Computed values

amorphous In-Ga-Zn-O (In:Ga:Zn = 1:4:1), O atom (bonded to 3 In; 3.99 Å from the defect) at an O vacancy holding two H (charge +2; as one H on metal and a hydroxyl; the missing O was bonded to 2 Ga and 1 Zn; nearest metals Ga at 1.8 Å, Ga at 1.9 Å, Zn at 2.6 Å, Ga at 2.9 Å and Ga at 3.7 Å) | DFT (r2SCAN) (remark: not checked against measurements; a learned potential made the glass; without the cell's charged background, about 0.2 eV higher per unit of positive charge; with the core hole its sign may differ) | initial-state O 1s binding-energy shift (relative to its element's mean in the defect-free film) -0.52 eV | initial-state O 1s binding-energy shift (relative to the same atom without the defect) 0.36 eV
amorphous Ga-Zn mixed oxide with a molar Ga-to-Zn ratio of 2:1, O atom (bonded to 2 Ga and 1 Zn; 3.64 Å from the defect) at an O vacancy holding one H (charge +1; as H on metal; the missing O was bonded to 2 Ga and 1 Zn; nearest metals Ga at 1.7 Å, Zn at 1.8 Å, Ga at 3.0 Å, Zn at 3.3 Å and Ga at 3.5 Å) | DFT (r2SCAN) (remark: not checked against measurements; a learned potential made the glass; without the cell's charged background, about 0.2 eV higher per unit of positive charge; with the core hole its sign may differ) | initial-state O 1s binding-energy shift (relative to its element's mean in the defect-free film) 0.07 eV | initial-state O 1s binding-energy shift (relative to the same atom without the defect) -0.06 eV
amorphous In-Ga-Zn-O (In:Ga:Zn = 10:1:1), O atom (bonded to 3 In; 3.09 Å from the defect) at an O vacancy with one H 2.6 Å away (charge -1; as H on metal; the missing O was bonded to 3 In; the metals nearest to the vacant site are In at 1.9 Å, In at 2.2 Å, In at 2.3 Å, In at 2.9 Å and Zn at 3.2 Å) | DFT (r2SCAN) (remark: not checked against measurements; a learned potential made the glass; it may ionize in a larger cell; metals trap two of the electrons, and in HSE06 such forms are almost never as stable as charge +1; without the cell's charged background, about 0.2 eV higher per unit of positive charge; with the core hole its sign may differ) | initial-state O 1s binding-energy shift (relative to its element's mean in the defect-free film) -0.24 eV | initial-state O 1s binding-energy shift (relative to the same atom without the defect) -0.19 eV
amorphous Ga-Zn mixed oxide with a molar Ga-to-Zn ratio of 5:1, O atom (bonded to 3 Ga and 1 Zn; 3.25 Å from the defect) at an O vacancy holding two H (charge +2; as one H on metal and a hydroxyl; the missing O was bonded to 3 Ga; nearest metals Ga at 1.9 Å, Ga at 2.0 Å, Ga at 2.1 Å, Zn at 3.0 Å and Ga at 3.1 Å) | DFT (r2SCAN) (remark: not checked against measurements; a learned potential made the glass; without the cell's charged background, about 0.2 eV higher per unit of positive charge; with the core hole its sign may differ) | initial-state O 1s binding-energy shift (relative to its element's mean in the defect-free film) -0.06 eV | initial-state O 1s binding-energy shift (relative to the same atom without the defect) 0.10 eV
amorphous In-Zn mixed oxide with a molar In-to-Zn ratio of 1:3, O atom (neighbours Zn at 1.95 Å (which has 4 O), Zn at 1.97 Å (4 O), Zn at 1.97 Å (4 O), Zn at 2.05 Å (6 O); 3.33 Å from the defect) at interstitial H (charge -1; as H on metal; nearest metals Zn at 1.6 Å, Zn at 1.9 Å, In at 2.2 Å, Zn at 3.0 Å and Zn at 3.1 Å) | DFT (r2SCAN) (remark: not checked against measurements; a learned potential made the glass; usually not the lowest form at this charge; without the cell's charged background, about 0.2 eV higher per unit of positive charge; with the core hole its sign may differ) | initial-state O 1s binding-energy shift (relative to its element's mean in the defect-free film) -0.42 eV | initial-state O 1s binding-energy shift (relative to the same atom without the defect) -0.70 eV
amorphous In-Ga-Zn-O (In:Ga:Zn = 2:3:1), O atom (of a hydroxyl; neighbours In at 2.22 Å (which has 6 O), In at 2.23 Å (6 O), In at 2.27 Å (6 O); H at 0.989 Å; 0.99 Å from the defect) at interstitial H (charge -1; as a hydroxyl; nearest metals In at 2.6 Å, In at 2.7 Å, In at 2.7 Å, In at 2.8 Å and In at 2.9 Å) | DFT (r2SCAN) (remark: not checked against measurements; a learned potential made the glass; it may ionize in a larger cell; metals trap two of the electrons, and in HSE06 such forms are almost never as stable as charge +1; includes a lasting rearrangement of the glass; without the cell's charged background, about 0.2 eV higher per unit of positive charge; with the core hole its sign may differ) | initial-state O 1s binding-energy shift (relative to its element's mean in the defect-free film) 0.16 eV | initial-state O 1s binding-energy shift (relative to the same atom without the defect) 0.60 eV
amorphous In-Ga-Zn oxide (In:Ga:Zn = 3:2:1), O atom (bonded to 1 Ga and 2 Zn; 3.75 Å from the defect) at an O vacancy holding two H (charge +2; as one H on metal and a hydroxyl; the missing O was bonded to 3 In and 1 Ga; nearest metals In at 2.1 Å, In at 2.2 Å, Ga at 2.4 Å, In at 2.4 Å and Ga at 3.7 Å) | DFT (r2SCAN) (remark: not checked against measurements; a learned potential made the glass; without the cell's charged background, about 0.2 eV higher per unit of positive charge; with the core hole its sign may differ) | initial-state O 1s binding-energy shift (relative to its element's mean in the defect-free film) -0.22 eV | initial-state O 1s binding-energy shift (relative to the same atom without the defect) 0.21 eV
amorphous In-Ga-Zn-O (In:Ga:Zn = 5:1:3), O atom (bonded to 1 Ga and 3 Zn; 3.11 Å from the defect) at interstitial H (charge -1; as a hydroxyl; nearest metals Zn at 2.4 Å, Zn at 2.5 Å, In at 2.7 Å, In at 3.0 Å and Zn at 3.1 Å) | DFT (r2SCAN) (remark: not checked against measurements; a learned potential made the glass; it may ionize in a larger cell; metals trap two of the electrons, and in HSE06 such forms are almost never as stable as charge +1; without the cell's charged background, about 0.2 eV higher per unit of positive charge; with the core hole its sign may differ) | initial-state O 1s binding-energy shift (relative to its element's mean in the defect-free film) 0.07 eV | initial-state O 1s binding-energy shift (relative to the same atom without the defect) 0.06 eV